Computed values

Task: estimate the DFT (PBEsol) result for Fe4Ni3Pt3Cu2 (space group I4/mmm).
Answer: ΔH_f -0.13 eV atom⁻¹

Q: What does DFT (PBEsol) give for As1 Hf1 Ni4 P3 Ti1 Zr1 (space group #6)?
A: The ΔH_f is -1.01 eV atom⁻¹.

Q: What does AM05 give for Hf1 Si1 Ti1 (space group #129) (remark: doubtful: it includes the strain energy of another functional's geometry)?
A: The ΔH_f is -0.81 eV atom⁻¹.

Q: What does DFT (PBEsol) give for ordered Sn0.5Ge0.5S1.5Se0.25Te0.25 (space group #8)?
A: The ΔH_f is -0.28 eV atom⁻¹.

Q: What does r²SCAN+D3(BJ) give for ordered Cs2S0.5Te0.25Se0.25 (space group #12) (remark: doubtful: it includes the strain energy of another functional's geometry)?
A: The ΔH_f is -1.27 eV atom⁻¹.

Task: estimate the DFT-LDA result for Ge1 Si2 (space group #96) (remark: doubtful: it includes the strain energy of another functional's geometry).
Answer: ΔH_f 0.15 eV atom⁻¹

Task: estimate the DFT (PBEsol) result for Lu1 Pd2 Si1 (space group #62).
Answer: ΔH_f -1.02 eV atom⁻¹

Q: What does HSE06 hybrid DFT give for Fe4 Mn1 Ni1 Pt4 (space group #99) (remark: not the ground state; doubtful: the cell isn't fully relaxed)?
A: The ΔH_f is -0.50 eV atom⁻¹.

Task: estimate the SevenNet-l3i5 (machine-learned potential) result for Ta5 W3 (space group #123).
Answer: ΔH_f -0.11 eV atom⁻¹

Q: What does OFR2 give for HfNbAg (space group P4/nmm) (remark: doubtful: it includes the strain energy of another functional's geometry)?
A: The ΔH_f is -0.09 eV atom⁻¹.

Q: What does SevenNet-l3i5 (machine-learned potential) give for Lu3NiPd2Pb3 (space group P-6)?
A: The ΔH_f is -0.59 eV atom⁻¹.

Q: What does r²SCAN+rVV10 give for hexagonal Ga2S3 (space group P61)?
A: The ΔH_f is -0.89 eV atom⁻¹.
Measurements on Ga2S3 (Cc) find a formation enthalpy of -122.8 kcal/mol (298 K).